{"compound": "zinc blende aluminum arsenide", "system": "-1.2% uniaxial strain parallel to [001]", "method": "CHGNet 0.3.0 (machine-learned potential)", "elastic strain energy [meV/atom]": 0.025, "uniaxial stress (+ tensile, − compressive) [GPa]": -0.141}
{"compound": "La4Y2O9", "space_group": "C2/m", "system": "-0.75% biaxial strain in the (100) plane", "method": "MACE-MPA-0+D3(BJ) (machine-learned potential)", "elastic strain energy [meV/atom]": 0.814, "⟨σ∥⟩ (tension positive) [GPa]": -1.148}
{"compound": "Nb2S2TeSe", "space_group": "R3m", "system": "-1.5% biaxial strain parallel to (0001)", "method": "PBE+D3(BJ)", "remark": "doubtful", "elastic strain energy [meV/atom]": 7.058}
{"compound": "rock salt lithium chloride", "system": "+1% biaxial strain parallel to (110)", "method": "DFT (LDA)", "elastic strain energy [meV/atom]": 0.824, "⟨σ∥⟩ (tension positive) [GPa]": 0.847}
{"compound": "cadmium chloride (CdCl2)", "system": "free-standing 2D crystal, biaxially strained in plane by +1%", "method": "MACE-MPA-0 (machine-learned potential)", "elastic strain energy [meV/atom]": 0.943, "average in-plane stress σ2D (+ tensile, − compressive) [N/m]": 0.333}
{"compound": "Zn2SSe", "space_group": "R3m", "system": "-1.2% uniaxial strain parallel to [0001]", "method": "SevenNet-0 (machine-learned potential)", "elastic strain energy [meV/atom]": 0.908, "uniaxial stress (+ tensile, − compressive) [GPa]": -1.103}
{"compound": "carbon (C)", "system": "free-standing 2D crystal, uniaxial strain of +1% in the sheet plane, transverse to the shortest primitive vector", "method": "GFN1-xTB (tight binding)", "elastic strain energy [meV/atom]": 2.788, "uniaxial stress as force per unit width (positive for tension) [N/m]": 3.405}
{"compound": "Ba2ZrTiO6", "space_group": "P4/mmm", "system": "+3% uniaxial strain parallel to [110]", "method": "rigid-ion Morse (force field)", "elastic strain energy [meV/atom]": 9.096, "uniaxial stress (+ tensile, − compressive) [GPa]": 6.941}
{"compound": "In2Ga8As5Sb5", "space_group": "Cm", "system": "+1% biaxial strain in the (001) plane", "method": "DFT-PBEsol", "remark": "doubtful", "elastic strain energy [meV/atom]": 1.515}
{"compound": "VHfS2Se2", "system": "free-standing 2D crystal, biaxially strained in plane by +1%", "method": "MACE-MPA-0 (machine-learned potential)", "elastic strain energy [meV/atom]": 1.616, "average in-plane stress σ2D (+ tensile, − compressive) [N/m]": 0.709}
{"compound": "Ga2NP", "space_group": "P3m1", "system": "+2.4% uniaxial strain along [0001]", "method": "PET-MAD-S 1.6 (machine-learned potential)", "elastic strain energy [meV/atom]": 6.419, "uniaxial stress (+ tensile, − compressive) [GPa]": 5.360}
{"compound": "Mg3ZnO4", "space_group": "Imm2", "system": "+2% strain along [100], no Poisson relaxation", "method": "rigid-ion Morse (force field)", "elastic strain energy [meV/atom]": 2.418, "uniaxial stress (+ tensile, − compressive) [GPa]": 3.414}
{"compound": "Ta3Ge4Si2", "space_group": "C2", "system": "+0.75% [010]/[001] shear strain", "method": "PET-OMat-S (machine-learned potential)", "elastic strain energy [meV/atom]": 0.244, "stress in shear [GPa]": 0.702}
{"compound": "GaPN2O", "space_group": "Cm", "system": "-3% biaxial strain parallel to (001)", "method": "DFT-PBEsol", "elastic strain energy [meV/atom]": 23.43, "⟨σ∥⟩ (tension positive) [GPa]": -10.46}
{"compound": "Cd4S3Se", "space_group": "Amm2", "system": "+3% uniaxial strain parallel to [010]", "method": "PET-OMat-S (machine-learned potential)", "elastic strain energy [meV/atom]": 3.537, "uniaxial stress (+ tensile, − compressive) [GPa]": 1.407}
{"compound": "RhCu3", "space_group": "Cmmm", "system": "-0.75% biaxial strain parallel to (001)", "method": "PET-OMAD-S (machine-learned potential)", "elastic strain energy [meV/atom]": 1.160, "⟨σ∥⟩ (tension positive) [GPa]": -2.074}
{"compound": "BiIr2NbS8", "space_group": "Pmn21", "system": "-1% biaxial strain parallel to (001)", "method": "PET-MAD-S 1.6+D3(BJ) (machine-learned potential)", "elastic strain energy [meV/atom]": 2.016, "⟨σ∥⟩ (tension positive) [GPa]": -1.604}
{"compound": "In2O3", "space_group": "Pbca", "system": "+3% biaxial strain in the (001) plane, other dimensions held", "method": "DFT-PBE", "remark": "doubtful", "elastic strain energy [meV/atom]": 21.39}
{"compound": "perovskite rubidium manganese fluoride", "system": "-1% biaxial strain parallel to (001)", "method": "CHGNet 0.3.0 (machine-learned potential)", "elastic strain energy [meV/atom]": 1.274, "⟨σ∥⟩ (tension positive) [GPa]": -1.294}
{"compound": "Ge2ZrTiO8", "space_group": "P2", "system": "-0.75% biaxial strain parallel to (001)", "method": "rigid-ion Morse (force field)", "elastic strain energy [meV/atom]": 1.421, "⟨σ∥⟩ (tension positive) [GPa]": -2.606}
{"compound": "titanium dioxide-B", "system": "+2.4% biaxial strain parallel to (010)", "method": "Buckingham (force field)", "elastic strain energy [meV/atom]": 15.23, "⟨σ∥⟩ (tension positive) [GPa]": 8.105}
{"compound": "Co3Ni2Si10", "space_group": "I4/mmm", "system": "-2.4% biaxial strain parallel to (110)", "method": "MACE-MPA-0 (machine-learned potential)", "elastic strain energy [meV/atom]": 9.178, "⟨σ∥⟩ (tension positive) [GPa]": -4.736}
{"compound": "ZrTi4N5", "space_group": "R-3m", "system": "+1.6% biaxial strain in the (10-10) plane", "method": "PET-OMat-S (machine-learned potential)", "elastic strain energy [meV/atom]": 7.678, "⟨σ∥⟩ (tension positive) [GPa]": 7.517}
{"compound": "BeCd4Se2Te3", "space_group": "Cm", "system": "+2% uniaxial strain parallel to [001]", "method": "revTPSS", "elastic strain energy [meV/atom]": 1.130, "uniaxial stress (+ tensile, − compressive) [GPa]": 0.626}